DFT results

| formula | space group | expt. | method | result |
|---|---|---|---|---|
| gallium antimonide | - | density = 5.6 g/cm³ (zincblende, 300 K), a = 6.095 Å (zincblende, 77 K) | DFT-PBE | density 5.294 g/cm³; mean distance to the nearest neighbour 2.692 Å; lattice constant a 6.217 Å; mean distance from the Sb site to its 4 nearest neighbours 2.692 Å |
| Ru3Mn3AsP2 | P-62m, hexagonal | - | DFT-PBE | density 8.023 g/cm³; mean distance to the nearest neighbour 2.436 Å; lattice constant a 6.282 Å; lattice constant c 3.663 Å; mean distance from the Ru site to its 12 nearest neighbours 2.716 Å |